Relaxed structures from a DFT study of these cases:
- an O vacancy with added S near the interface of amorphous SiO2 on amorphous InGaZnO4
- an O vacancy near the interface of amorphous SiO2 on amorphous InGaZnO4

They can include metastable forms and reference structures, such as a clean host or a free molecule. Learned potentials proposed many of the starting structures, and made any amorphous part.

A periodic cell (Ga20In20O149SSi35Zn20, charge +1, net moment 1 μB), relaxed in HSE06:
245
Lattice="11 0 0 0 11 0 0 0 26.3236" pbc="T T T"
O 6.925 4.578 0.022
Si 9.35 10.094 0.101
O 7.661 9.983 0.198
O 9.817 0.557 0.416
O 6.788 1.914 0.476
O 1.562 7.535 0.522
Zn 8.907 2.16 0.569
O 4.709 3.761 0.586
Zn 0.453 5.845 0.631
Ga 6.315 0.173 0.731
O 2.223 2.546 0.761
O 2.212 10.503 0.826
In 5.396 5.821 0.887
O 9.54 6.076 1.017
O 6.64 7.487 1.098
O 10.018 9.055 1.179
In 8.601 7.632 1.859
Ga 0.927 8.728 1.931
Zn 3.017 3.91 2.012
In 1.93 1.032 2.205
O 9.104 3.218 2.173
O 1.071 4.757 2.225
O 6.041 10.802 2.487
O 4.33 5.432 2.67
Zn 4.602 9.414 2.715
O 2.721 8.487 2.848
Ga 10.724 3.614 2.88
O 10.995 7.497 3.108
O 0.753 10.277 3.124
O 6.022 2.855 3.219
O 0.493 2.027 3.365
Zn 7.875 2.467 3.402
O 3.512 10.963 3.382
O 3.165 2.56 3.472
Zn 3.671 7.014 3.745
O 8.167 8.565 3.656
Ga 5.554 4.527 3.794
Zn 7.408 10.316 3.845
O 7.016 5.626 3.926
Zn 0.799 5.916 3.934
In 5.03 1.237 4.03
O 8.559 0.851 4.234
Ga 2.238 9.866 4.163
O 5.143 8.246 4.254
O 10.361 4.516 4.512
In 10.636 0.624 4.662
Zn 6.848 7.419 4.833
In 9.958 8.173 4.775
O 2.43 6.156 4.958
Ga 2.536 2.211 5.177
In 8.414 4.926 5.343
O 6.179 10.938 5.275
O 1.728 0.569 5.433
O 4.767 4.592 5.463
O 7.278 3.176 5.659
O 2.638 9.034 5.712
O 10.527 9.848 5.731
O 8.612 6.94 5.82
O 4.235 1.9 5.944
Zn 5.058 9.372 5.947
O 0.216 7.011 6.095
O 1.838 3.574 6.249
O 10.074 1.841 6.333
Zn 10.841 3.635 6.343
Ga 3.142 4.959 6.279
In 7.893 1.231 6.36
Ga 1.93 7.526 6.493
Ga 5.624 3.495 6.736
O 6.214 7.975 6.897
O 9.405 4.771 7.277
In 1.986 10.483 7.269
O 3.18 6.439 7.408
Ga 9.996 6.61 7.463
O 8.121 10.493 7.49
O 6.104 1.835 7.647
Zn 9.994 9.823 7.601
O 4.236 10.159 7.568
Ga 4.479 0.978 7.678
O 6.449 4.876 7.795
O 3.933 3.915 7.9
Ga 7.503 8.797 7.924
Zn 5.286 6.626 8.002
O 1.592 8.592 8.157
O 2.723 1.258 8.262
O 9.209 8.095 8.251
Zn 10.333 1.64 8.353
O 8.45 2.221 8.492
Ga 2.377 3.038 8.495
O 0.294 10.954 8.462
Ga 7.914 4.023 8.616
O 0.399 6.114 8.713
O 0.538 3.234 8.758
Ga 6.803 1.462 9.423
In 2.255 6.983 9.386
O 4.36 7.631 9.472
Ga 10.764 4.681 9.636
O 6.835 9.07 9.634
O 5.011 0.697 9.702
In 4.753 9.613 9.719
Zn 4.874 4.195 9.795
O 8.931 4.938 9.871
Zn 0.868 9.646 9.995
O 6.595 3.237 10.057
O 3.138 3.061 10.274
O 3.395 5.615 10.574
O 6.209 5.931 10.626
O 2.823 10.093 10.706
O 10.23 10.329 10.846
O 7.556 0.673 10.92
In 3.085 1.108 10.879
In 8.296 9.64 10.968
O 1.346 7.99 11.091
Ga 7.944 5.852 11.17
Ga 4.733 6.775 11.246
O 0.465 4.964 11.329
O 9.693 2.479 11.426
Zn 2.32 4.296 11.53
O 8.942 7.303 11.677
Ga 10.514 0.878 11.83
O 1.229 1.538 11.898
In 7.681 2.567 11.891
O 4.747 8.509 12.013
In 0.127 6.895 12.371
O 7.814 4.608 12.548
Zn 10.39 3.88 12.593
In 2.679 8.891 12.676
O 3.592 1.187 12.947
O 5.754 2.677 12.884
O 7.545 9.459 12.912
O 4.509 5.779 13.063
O 9.912 0.023 13.427
O 2.151 6.843 13.42
O 2.467 4.145 13.469
Ga 5.746 9.118 13.528
Zn 8.518 7.862 13.576
O 5.878 0.113 13.706
Si 5.002 1.459 13.678
In 6.084 4.57 13.671
O 10.262 5.52 13.708
O 10.398 8.377 13.709
O 1.372 10.13 13.678
Zn 7.892 0.147 13.897
In 1.81 2.001 13.884
Si 3.085 5.609 13.918
O 8.195 2.058 14.055
O 10.799 2.69 14.079
Si 10.857 9.869 14.129
O 6.644 7.62 14.383
O 4.08 9.08 14.47
Si 9.459 2.532 14.978
O 4.613 2.078 15.117
Si 9.802 5.441 15.252
O 6.404 5.202 15.517
O 3.472 5.596 15.493
O 8.671 6.611 15.481
O 9.13 4.009 15.568
Si 7.027 6.659 15.655
O 10.472 10.023 15.711
O 1.77 1.694 15.841
Si 4.021 9.476 16.053
O 9.691 1.514 16.203
O 0.069 5.695 16.197
O 5.4 10.297 16.291
O 7.939 10.625 16.324
O 2.676 10.265 16.412
Si 9.53 10.965 16.612
Si 4.798 2.183 16.729
Si 2.318 0.748 16.988
O 6.293 1.606 17.025
Si 3.649 5.06 17.024
Si 6.556 0.01 17.14
O 4.514 3.709 17.074
O 6.635 7.325 17.058
O 4.149 8.242 17.06
O 3.743 1.298 17.553
O 2.151 4.849 17.597
Si 0.671 5.505 17.672
Si 5.253 7.424 17.908
O 4.51 6.001 18.028
O 1.299 0.675 18.23
O 9.848 10.756 18.164
O 0.771 6.994 18.306
O 10.689 4.571 18.55
O 6.583 10.53 18.673
Si 10.91 0.627 19.037
O 10.216 2.067 19.246
O 5.741 8.115 19.293
S 6.302 3.323 19.431
O 2.764 8.136 19.685
Si 10.477 3.555 19.788
Si 1.359 7.339 19.762
Si 5.938 9.639 19.864
O 4.433 10.066 20.291
O 3.287 3.776 20.365
O 1.627 5.936 20.49
O 0.149 10.926 20.453
O 0.343 8.284 20.593
O 0.796 3.48 20.703
O 9.248 4.071 20.722
Si 4.838 3.989 20.756
Si 3.42 8.974 20.913
Si 1.994 4.476 21.043
O 4.932 5.593 20.96
O 6.801 9.796 21.21
Si 0.654 9.694 21.347
O 2.239 9.772 21.659
O 4.128 7.925 21.939
O 5.122 3.187 22.134
Si 4.995 6.589 22.209
Si 8.94 3.976 22.302
O 6.542 6.967 22.395
O 7.69 3.007 22.587
O 2.183 4.696 22.628
Si 6.838 10.396 22.737
O 6.155 0.867 22.812
O 8.948 8.046 22.838
O 10.914 9.762 22.758
Si 6.238 2.455 23.037
O 10.287 3.488 23.038
O 8.6 5.424 22.998
O 8.422 10.622 23.043
Si 7.907 6.887 23.21
Si 9.488 9.473 23.407
O 4.459 5.75 23.514
O 6.19 9.404 23.812
Si 2.999 5.134 23.934
O 5.896 2.846 24.571
Si 10.637 3.495 24.617
O 2.328 6.41 24.701
O 7.613 6.927 24.814
O 0.804 2.416 24.878
O 3.019 3.787 24.851
O 9.704 9.424 24.996
O 3.054 0.992 25.132
O 2.847 9.142 25.078
O 10.932 4.984 25.219
O 9.189 3.214 25.328
Si 2.317 2.433 25.465
In 6.208 8.483 25.603
In 8.737 5.299 25.651
Si 2.748 7.627 25.697
Si 3.21 10.532 25.882
Si 6.024 3.224 26.134
O 4.298 7.311 26.176
O 4.82 10.332 26.312

A periodic cell (Ga20In20O149SSi35Zn20), relaxed in HSE06:
245
Lattice="11 0 0 0 11 0 0 0 26.3236" pbc="T T T"
O 6.879 4.579 0.013
Si 9.319 10.101 0.096
O 7.631 9.987 0.18
O 9.774 0.566 0.421
O 6.75 1.918 0.503
O 1.535 7.536 0.522
Zn 8.868 2.168 0.614
O 4.665 3.768 0.598
Zn 0.422 5.835 0.608
Ga 6.289 0.171 0.736
O 2.181 2.545 0.74
O 2.205 10.514 0.82
In 5.368 5.828 0.901
O 9.512 6.081 0.993
O 6.617 7.49 1.093
O 9.988 9.055 1.167
In 8.58 7.629 1.857
Ga 0.907 8.717 1.943
Zn 2.984 3.906 2.007
In 1.914 1.034 2.205
O 9.048 3.244 2.2
O 1.033 4.755 2.205
O 6.022 10.769 2.485
O 4.306 5.43 2.675
Zn 4.589 9.393 2.753
Ga 10.684 3.62 2.882
O 2.704 8.477 2.856
O 10.963 7.491 3.104
O 0.74 10.269 3.11
O 5.973 2.84 3.206
O 0.434 2.013 3.315
O 3.498 10.95 3.382
O 3.109 2.549 3.457
Zn 7.839 2.504 3.469
O 8.142 8.555 3.648
Ga 5.53 4.516 3.796
Zn 3.643 7.003 3.767
O 6.996 5.611 3.929
Zn 0.78 5.912 3.927
Zn 7.395 10.306 3.857
In 5.024 1.207 4.036
O 8.536 0.847 4.233
Ga 2.214 9.867 4.174
O 5.122 8.218 4.288
O 10.346 4.526 4.518
In 10.617 0.626 4.646
In 9.924 8.165 4.777
O 2.404 6.134 4.948
Zn 6.822 7.397 4.859
Ga 2.535 2.2 5.183
O 6.159 10.895 5.279
O 1.71 0.559 5.407
In 8.392 4.944 5.381
O 4.741 4.574 5.46
O 7.282 3.167 5.599
O 2.596 9.014 5.719
O 10.517 9.845 5.708
O 8.568 6.957 5.824
O 4.229 1.874 5.917
Zn 5.053 9.319 5.992
O 0.167 7.015 6.104
O 10.087 1.86 6.307
O 1.849 3.556 6.273
Zn 10.849 3.654 6.348
Ga 3.134 4.975 6.296
In 7.911 1.253 6.359
Ga 1.869 7.525 6.525
Ga 5.629 3.523 6.745
O 6.222 7.957 6.976
O 9.427 4.791 7.289
In 1.982 10.482 7.265
O 2.972 6.376 7.454
Ga 9.999 6.624 7.513
O 8.158 10.52 7.463
O 6.108 1.839 7.606
Zn 10.023 9.829 7.588
O 4.226 10.15 7.567
Ga 4.482 0.971 7.659
O 6.57 4.91 7.681
O 3.974 3.889 7.901
Ga 7.518 8.854 7.907
O 2.719 1.258 8.19
O 1.561 8.616 8.187
Zn 10.337 1.651 8.343
O 9.208 8.127 8.257
O 8.464 2.231 8.447
Ga 2.368 3.022 8.449
Zn 5.689 6.623 8.391
O 0.292 10.978 8.452
Ga 7.944 4.029 8.606
O 0.534 3.253 8.739
O 0.348 6.155 8.787
Ga 6.785 1.488 9.398
In 2.276 6.964 9.402
O 4.339 7.631 9.492
O 6.836 9.119 9.612
O 5.008 0.708 9.672
Ga 10.763 4.675 9.665
In 4.739 9.611 9.716
Zn 4.804 4.079 9.823
O 6.6 3.304 9.931
O 8.932 4.884 9.93
Zn 0.887 9.63 9.987
O 3.092 3.015 10.246
O 6.29 6.132 10.431
O 3.479 5.553 10.568
O 2.832 10.107 10.719
O 7.643 0.722 10.826
In 8.32 9.704 10.92
O 10.283 10.339 10.869
In 3.114 1.107 10.971
O 1.367 7.978 11.094
Ga 7.922 5.826 11.224
O 0.513 4.96 11.331
Ga 4.773 6.726 11.306
O 9.76 2.493 11.453
Zn 2.351 4.278 11.523
O 8.973 7.251 11.692
In 7.736 2.638 11.816
Ga 10.571 0.882 11.872
O 1.267 1.579 11.986
O 4.75 8.485 12.032
O 5.726 2.477 12.351
In 0.117 6.89 12.363
Zn 10.558 3.826 12.633
O 7.592 4.614 12.574
In 2.688 8.888 12.694
O 7.557 9.486 12.834
O 3.599 1.1 13.03
O 4.558 5.7 13.065
O 9.918 0.023 13.44
O 2.182 6.837 13.385
Si 5.095 1.522 13.525
O 2.452 4.155 13.455
Zn 8.498 7.891 13.539
Ga 5.742 9.176 13.523
O 5.907 0.122 13.705
O 10.251 5.481 13.682
O 10.393 8.369 13.713
O 1.37 10.113 13.704
Zn 7.895 0.182 13.827
In 5.942 4.212 13.87
Si 3.114 5.606 13.894
In 1.918 2.046 13.985
O 8.222 2.09 14.016
Si 10.853 9.857 14.14
O 10.861 2.664 14.153
O 6.646 7.73 14.386
O 4.053 9.137 14.474
O 5.028 2.554 14.738
Si 9.468 2.534 14.98
Si 9.758 5.445 15.22
O 8.64 6.625 15.425
O 6.355 5.273 15.511
O 3.428 5.616 15.481
O 9.11 4.008 15.561
Si 6.991 6.705 15.612
O 10.469 10.019 15.722
O 2.083 1.932 15.957
Si 4.034 9.561 16.049
O 9.704 1.521 16.21
O 0.014 5.715 16.181
O 5.439 10.327 16.252
O 7.954 10.652 16.367
O 2.772 10.451 16.473
Si 9.543 10.973 16.626
O 4.366 3.684 17.042
Si 3.596 5.081 17.007
O 6.616 7.382 17.027
Si 6.552 0.047 17.132
Si 2.483 0.925 17.113
O 6.299 1.639 17.07
O 4.123 8.315 17.055
O 2.096 4.93 17.613
Si 5.026 2.418 17.747
Si 0.6 5.535 17.66
O 3.836 1.341 17.93
Si 5.229 7.455 17.863
O 4.479 6.036 17.982
O 1.311 0.836 18.223
O 9.912 10.768 18.171
O 0.647 7.022 18.307
O 10.621 4.589 18.542
O 6.533 10.534 18.666
Si 10.938 0.687 19.031
O 10.162 2.084 19.263
O 5.705 8.111 19.278
S 6.088 2.986 19.488
O 2.676 8.159 19.639
Si 1.264 7.377 19.743
Si 10.387 3.584 19.783
Si 5.897 9.634 19.848
O 4.389 10.042 20.295
O 3.178 3.821 20.39
O 0.228 10.99 20.446
O 1.539 5.991 20.506
O 0.265 8.339 20.575
O 0.688 3.538 20.726
O 9.143 4.082 20.713
Si 4.738 3.889 20.785
O 5.04 5.474 20.946
Si 3.379 8.932 20.882
Si 1.888 4.528 21.06
O 6.758 9.796 21.199
Si 0.638 9.726 21.342
O 2.218 9.706 21.692
O 4.089 7.825 21.842
O 4.942 3.147 22.216
Si 4.99 6.524 22.157
Si 8.844 3.978 22.296
O 6.513 6.971 22.389
O 7.55 3.069 22.583
O 2.083 4.735 22.644
O 10.864 9.815 22.735
Si 6.786 10.393 22.724
O 6.098 0.86 22.815
O 8.92 8.06 22.838
O 10.174 3.443 23.034
O 8.57 5.437 23.002
O 8.368 10.632 23.04
Si 6.129 2.447 23.054
Si 7.875 6.902 23.208
Si 9.451 9.497 23.396
O 4.415 5.725 23.47
O 6.145 9.39 23.794
Si 2.955 5.136 23.925
O 5.834 2.812 24.603
Si 10.577 3.482 24.603
O 2.311 6.411 24.713
O 0.761 2.417 24.847
O 2.979 3.784 24.834
O 7.58 6.937 24.81
O 9.683 9.451 24.983
O 3.011 0.993 25.108
O 2.823 9.144 25.075
O 10.886 4.979 25.184
Si 2.272 2.432 25.447
O 9.149 3.207 25.356
In 8.694 5.296 25.641
In 6.176 8.491 25.599
Si 2.726 7.633 25.703
Si 3.189 10.541 25.869
Si 5.979 3.219 26.155
O 4.275 7.317 26.178
O 4.803 10.351 26.279

A periodic cell (Ga20In20O149SSi35Zn20, charge +3, net moment 1 μB), relaxed in HSE06:
245
Lattice="11 0 0 0 11 0 0 0 26.3236" pbc="T T T"
Si 9.296 10.091 0.124
O 4.722 10.322 0.086
O 7.608 9.978 0.248
O 6.725 1.904 0.263
O 9.766 0.559 0.408
Zn 8.865 2.169 0.436
O 4.678 3.748 0.481
O 1.538 7.53 0.533
Zn 0.43 5.86 0.646
Ga 6.253 0.198 0.702
O 2.167 2.532 0.778
In 5.364 5.791 0.841
O 2.095 10.466 0.839
O 9.515 6.069 1.067
O 6.619 7.453 1.082
O 9.985 9.07 1.208
In 8.566 7.638 1.868
Ga 0.908 8.765 1.901
Zn 3.008 3.893 1.993
O 9.129 3.177 2.086
In 1.903 1.018 2.222
O 1.061 4.742 2.215
O 6.03 10.864 2.484
O 4.329 5.399 2.646
Zn 4.595 9.432 2.684
O 2.727 8.482 2.834
Ga 10.717 3.59 2.852
O 0.012 7.525 3.122
O 6.047 2.848 3.219
O 0.734 10.28 3.159
Zn 7.892 2.426 3.288
O 0.518 2.045 3.439
O 3.488 10.954 3.396
O 3.175 2.551 3.464
Zn 3.684 7 3.707
O 8.155 8.579 3.666
Ga 5.556 4.518 3.787
Zn 7.398 10.33 3.819
O 7.008 5.632 3.913
Zn 0.8 5.912 3.867
In 5.019 1.238 4.017
O 8.564 0.862 4.222
O 5.143 8.254 4.248
Ga 2.235 9.819 4.151
O 10.343 4.508 4.486
In 10.627 0.611 4.685
Zn 6.837 7.414 4.832
In 9.945 8.178 4.773
O 2.428 6.136 4.926
Ga 2.508 2.19 5.152
In 8.413 4.939 5.309
O 6.188 10.944 5.281
O 1.708 0.549 5.48
O 4.766 4.583 5.462
O 7.27 3.21 5.713
O 2.623 8.983 5.712
O 8.589 6.949 5.827
O 10.571 9.832 5.77
O 4.203 1.867 5.927
Zn 5.083 9.339 5.948
O 0.168 7.004 6.104
In 7.838 1.24 6.32
O 1.834 3.542 6.269
Zn 10.836 3.64 6.289
Ga 3.146 4.945 6.283
O 10.048 1.847 6.356
Ga 1.896 7.449 6.396
Ga 5.636 3.527 6.755
O 6.231 7.972 6.955
In 2.051 10.422 7.238
O 9.395 4.786 7.274
O 2.965 6.376 7.432
Ga 9.98 6.628 7.493
O 8.18 10.546 7.464
Ga 4.461 0.992 7.634
Zn 10.031 9.814 7.606
O 4.255 10.162 7.553
O 6.075 1.855 7.673
O 3.926 3.863 7.875
O 6.472 4.873 7.851
Ga 7.526 8.88 7.869
O 1.51 8.694 8.231
O 2.675 1.195 8.261
O 9.198 8.129 8.269
Zn 10.223 1.759 8.351
Ga 2.326 3.001 8.417
Zn 5.717 6.664 8.379
O 8.382 2.267 8.546
Ga 7.988 4.076 8.556
O 0.124 0.065 8.651
O 0.507 3.253 8.727
O 0.344 6.174 8.787
In 2.287 6.931 9.358
Ga 6.76 1.521 9.476
O 4.334 7.654 9.472
O 6.83 9.15 9.576
O 4.998 0.704 9.721
Zn 4.788 4.095 9.742
Ga 10.796 4.684 9.668
In 4.75 9.626 9.694
O 8.959 4.895 9.906
Zn 0.99 9.52 10.025
O 3.06 3.027 10.219
O 6.504 3.259 10.165
O 6.368 6.25 10.421
O 3.544 5.559 10.553
O 10.278 10.355 10.619
O 2.844 10.068 10.742
In 3.104 1.093 10.844
In 8.289 9.654 10.903
O 7.613 0.721 10.956
Ga 7.998 5.894 11.15
O 1.44 7.919 11.115
Ga 4.81 6.792 11.229
O 0.592 4.922 11.318
O 9.759 2.524 11.423
Zn 2.46 4.27 11.57
Ga 10.518 0.889 11.699
O 9.062 7.292 11.665
O 1.252 1.418 11.889
In 7.734 2.669 11.895
O 4.796 8.517 12.046
In 0.199 6.817 12.355
O 7.702 4.697 12.533
Zn 10.738 3.737 12.636
In 2.75 8.874 12.695
O 7.588 9.409 12.842
O 3.641 1.05 12.914
O 5.793 2.616 13.045
O 4.626 5.877 13.055
O 9.949 10.906 13.229
O 2.598 4.233 13.472
O 2.222 6.914 13.456
Zn 8.587 7.847 13.535
Ga 5.794 9.077 13.568
Zn 7.924 0.161 13.708
Si 5.013 1.35 13.715
In 6.062 4.543 13.745
O 10.398 5.407 13.679
O 10.493 8.31 13.691
O 1.402 10.144 13.748
O 5.932 0.026 13.758
In 1.765 1.379 13.938
Si 3.18 5.68 13.886
O 8.311 2.032 13.993
O 10.941 2.52 14.121
Si 10.845 9.82 14.09
O 6.751 7.663 14.466
O 4.132 8.999 14.567
Si 9.552 2.471 14.966
O 4.505 1.776 15.176
Si 9.931 5.387 15.218
O 8.787 6.552 15.407
O 9.26 3.96 15.542
O 3.609 5.682 15.476
O 6.464 5.214 15.571
O 10.359 10.009 15.627
Si 7.168 6.641 15.666
O 1.713 1.314 15.918
O 9.671 1.474 16.215
O 0.174 5.707 16.183
Si 4.079 9.261 16.174
O 7.891 10.612 16.401
O 5.397 10.137 16.499
Si 9.48 10.932 16.618
O 2.727 9.967 16.655
Si 4.693 2.026 16.758
O 4.333 3.579 16.901
Si 3.683 5.014 16.926
Si 2.308 0.48 17.13
O 6.879 7.256 17.136
O 4.296 7.913 17.084
O 6.198 1.557 17.153
Si 6.544 10.967 17.255
O 3.682 1.178 17.658
O 2.278 5.091 17.66
Si 0.716 5.585 17.689
Si 5.514 7.354 17.972
O 4.901 5.719 18.079
O 9.847 10.686 18.15
O 1.318 0.448 18.39
O 0.71 7.053 18.362
O 10.807 4.532 18.498
O 6.63 10.524 18.797
S 6.023 4.567 18.853
Si 10.865 0.553 19.072
O 10.255 2.043 19.145
O 5.851 8.071 19.356
Si 10.536 3.512 19.726
Si 1.291 7.348 19.841
O 2.743 8.068 19.811
Si 5.959 9.616 19.953
O 3.29 3.868 20.296
O 4.426 10.003 20.285
O 1.475 5.907 20.525
O 10.945 10.933 20.541
O 9.29 4.05 20.627
Si 4.797 4.294 20.64
O 0.836 3.399 20.671
O 0.3 8.312 20.666
Si 1.963 4.468 21.04
O 4.668 5.839 21.036
Si 3.357 9.015 20.986
O 6.774 9.769 21.312
Si 0.577 9.738 21.405
O 2.173 9.9 21.613
O 5.451 3.315 21.715
O 4.029 8.075 22.141
Si 9 4.031 22.221
Si 4.886 6.724 22.352
O 6.448 7.044 22.459
O 7.838 2.976 22.563
O 2.222 4.664 22.612
O 6.141 0.953 22.716
O 8.544 5.485 22.803
O 8.877 8.11 22.809
O 10.895 9.773 22.846
Si 6.813 10.47 22.794
Si 6.322 2.543 22.872
O 10.362 3.647 22.99
O 8.397 10.684 23.105
Si 7.876 6.914 23.171
Si 9.44 9.5 23.443
O 4.424 5.761 23.592
O 6.133 9.552 23.915
Si 2.952 5.126 23.962
O 5.84 3.007 24.358
Si 10.62 3.552 24.584
O 2.266 6.406 24.701
O 7.627 6.917 24.784
O 0.738 2.43 24.883
O 2.946 3.772 24.86
O 9.618 9.384 25.032
O 2.795 9.134 25.086
O 2.979 0.972 25.164
O 9.144 3.259 25.229
O 10.902 5.018 25.245
Si 2.247 2.419 25.48
In 6.204 8.476 25.614
In 8.72 5.325 25.683
Si 2.712 7.618 25.697
Si 3.132 10.512 25.913
Si 5.974 3.246 25.967
O 4.268 7.302 26.159
O 6.891 4.574 26.271

A periodic cell (Ga20In20O149SSi35Zn20, charge +2, net moment 2 μB), relaxed in HSE06:
245
Lattice="11 0 0 0 11 0 0 0 26.3236" pbc="T T T"
O 4.807 10.32 0.005
Si 9.345 10.084 0.114
O 7.655 9.974 0.205
O 9.803 0.553 0.414
O 6.764 1.903 0.358
Zn 8.893 2.155 0.538
O 4.692 3.753 0.533
O 1.573 7.521 0.522
Zn 0.466 5.839 0.644
Ga 6.305 0.176 0.719
O 2.204 2.543 0.756
O 2.191 10.496 0.823
In 5.397 5.796 0.892
O 9.556 6.054 1.053
O 6.663 7.446 1.106
O 10.017 9.048 1.19
In 8.621 7.615 1.893
Ga 0.929 8.726 1.938
Zn 2.998 3.907 2.019
O 9.093 3.215 2.142
In 1.919 1.026 2.208
O 1.07 4.752 2.23
O 6.046 10.824 2.479
O 4.325 5.414 2.664
Zn 4.604 9.425 2.717
O 2.713 8.486 2.847
Ga 10.709 3.612 2.868
O 10.984 7.496 3.113
O 0.749 10.276 3.129
O 6.024 2.858 3.202
O 0.479 2.027 3.356
Zn 7.877 2.466 3.39
O 3.511 10.962 3.377
O 3.16 2.554 3.468
Zn 3.668 7.011 3.738
O 8.166 8.571 3.668
Ga 5.556 4.525 3.799
Zn 7.407 10.323 3.842
O 7.015 5.631 3.923
Zn 0.79 5.914 3.942
In 5.027 1.244 4.022
O 8.557 0.858 4.235
O 5.139 8.247 4.24
Ga 2.237 9.867 4.165
O 10.347 4.514 4.502
In 10.634 0.626 4.664
Zn 6.843 7.422 4.834
In 9.959 8.18 4.789
O 2.428 6.16 4.956
Ga 2.535 2.215 5.177
In 8.409 4.93 5.344
O 6.172 10.941 5.268
O 1.729 0.573 5.43
O 4.766 4.598 5.465
O 7.268 3.183 5.662
O 2.639 9.039 5.716
O 10.532 9.854 5.742
O 8.613 6.941 5.828
O 4.237 1.907 5.941
Zn 5.051 9.375 5.936
O 0.217 7.012 6.104
O 1.833 3.579 6.24
O 10.07 1.847 6.333
Zn 10.839 3.638 6.332
Ga 3.136 4.96 6.277
In 7.888 1.235 6.357
Ga 1.932 7.53 6.495
Ga 5.619 3.498 6.74
O 6.207 7.974 6.884
O 9.403 4.771 7.28
In 1.981 10.489 7.267
O 3.18 6.44 7.409
Ga 9.993 6.613 7.468
O 8.114 10.496 7.489
Zn 9.988 9.833 7.609
O 4.239 10.161 7.565
Ga 4.48 0.98 7.669
O 6.103 1.837 7.652
O 6.441 4.874 7.812
O 3.927 3.918 7.903
Ga 7.498 8.795 7.908
Zn 5.277 6.627 7.988
O 1.602 8.598 8.17
O 2.729 1.257 8.266
Zn 10.338 1.647 8.347
O 9.204 8.101 8.255
O 8.45 2.218 8.495
Ga 2.382 3.035 8.509
O 0.295 10.96 8.465
Ga 7.922 4.023 8.608
O 0.396 6.122 8.723
O 0.545 3.234 8.765
Ga 6.808 1.457 9.426
In 2.258 6.978 9.387
O 4.367 7.626 9.476
Ga 10.77 4.681 9.638
O 6.828 9.063 9.62
O 5.018 0.693 9.71
In 4.748 9.613 9.696
Zn 4.885 4.2 9.791
O 8.935 4.927 9.877
Zn 0.882 9.639 9.987
O 6.599 3.232 10.065
O 3.151 3.057 10.286
O 3.398 5.617 10.585
O 6.21 5.919 10.655
O 2.834 10.091 10.721
O 10.237 10.308 10.842
O 7.566 0.671 10.931
In 3.11 1.104 10.888
In 8.302 9.625 10.933
O 1.36 7.986 11.105
Ga 7.953 5.851 11.168
Ga 4.735 6.779 11.245
O 0.473 4.959 11.333
O 9.704 2.471 11.431
Zn 2.329 4.292 11.534
O 8.953 7.302 11.668
Ga 10.521 0.865 11.808
O 1.24 1.513 11.895
In 7.689 2.583 11.876
O 4.739 8.498 12.038
In 0.133 6.889 12.369
Zn 10.401 3.871 12.591
O 7.832 4.612 12.558
In 2.677 8.889 12.681
O 5.771 2.681 12.909
O 7.537 9.454 12.882
O 3.607 1.197 12.978
O 4.515 5.778 13.085
O 9.927 0.021 13.418
O 2.471 4.136 13.478
O 2.156 6.84 13.453
Ga 5.753 9.118 13.527
Zn 8.524 7.873 13.554
O 5.89 0.112 13.737
Si 5.022 1.463 13.696
In 6.102 4.586 13.669
O 10.264 5.513 13.703
O 10.4 8.37 13.711
O 1.38 10.119 13.716
Zn 7.907 0.163 13.796
In 1.799 1.981 13.873
Si 3.089 5.597 13.922
O 8.202 2.058 14.061
O 10.809 2.69 14.09
Si 10.854 9.862 14.135
O 6.675 7.632 14.401
O 4.106 9.102 14.502
Si 9.467 2.524 14.983
O 4.673 2.081 15.159
Si 9.817 5.429 15.247
O 6.41 5.209 15.533
O 3.489 5.553 15.508
O 8.696 6.598 15.508
O 9.142 4.002 15.583
Si 7.057 6.66 15.661
O 10.431 10.012 15.712
O 1.796 1.687 15.837
Si 4.027 9.489 16.077
O 9.695 1.509 16.216
O 0.104 5.676 16.175
O 5.363 10.368 16.373
O 7.908 10.658 16.387
O 2.667 10.245 16.455
Si 9.509 10.963 16.623
Si 4.772 2.153 16.761
Si 2.292 0.735 16.996
Si 3.651 5.069 17.038
O 6.672 7.32 17.077
O 4.178 8.232 17.065
Si 6.55 0.025 17.221
O 6.254 1.64 17.222
O 4.525 3.695 17.168
O 3.7 1.308 17.593
O 2.167 4.881 17.641
Si 0.668 5.514 17.662
Si 5.288 7.432 17.909
O 4.564 5.984 18.04
O 1.27 0.68 18.234
O 9.837 10.737 18.176
O 0.739 7.003 18.298
O 10.68 4.57 18.528
O 6.596 10.521 18.745
Si 10.884 0.624 19.041
S 6.215 3.846 19.062
O 10.178 2.065 19.222
O 5.758 8.089 19.314
O 2.743 8.117 19.685
Si 10.455 3.549 19.755
Si 1.311 7.365 19.754
Si 5.945 9.606 19.909
O 3.258 3.868 20.348
O 4.433 10.035 20.307
O 1.543 5.964 20.512
O 0.14 10.968 20.476
O 0.308 8.331 20.567
O 0.777 3.47 20.671
O 9.213 4.06 20.683
Si 4.781 4.051 20.752
Si 3.4 8.955 20.913
Si 1.922 4.508 21.047
O 5.081 5.602 20.955
O 6.797 9.747 21.256
Si 0.64 9.721 21.352
O 2.229 9.767 21.653
O 5.229 3.058 21.898
O 4.1 7.884 21.927
Si 5.016 6.601 22.238
Si 8.95 3.978 22.282
O 6.538 7.01 22.458
O 7.722 2.976 22.559
O 2.152 4.684 22.622
O 6.161 0.837 22.824
O 8.97 8.043 22.838
O 10.92 9.775 22.771
Si 6.843 10.362 22.776
O 8.575 5.425 22.929
Si 6.272 2.422 22.989
O 10.306 3.518 23.011
O 8.423 10.609 23.068
Si 7.933 6.889 23.228
Si 9.501 9.468 23.427
O 4.445 5.677 23.456
Si 2.972 5.118 23.934
O 6.183 9.39 23.853
O 5.843 2.913 24.465
Si 10.636 3.498 24.603
O 2.342 6.413 24.682
O 2.995 3.767 24.829
O 7.665 6.914 24.829
O 0.79 2.404 24.859
O 9.71 9.409 25.012
O 3.045 0.981 25.132
O 2.849 9.132 25.078
O 10.936 4.979 25.221
O 9.18 3.213 25.291
Si 2.297 2.416 25.465
In 6.226 8.465 25.642
In 8.746 5.285 25.699
Si 2.757 7.62 25.7
Si 3.201 10.522 25.889
Si 5.995 3.226 26.058
O 4.31 7.29 26.162
O 6.907 4.568 26.291
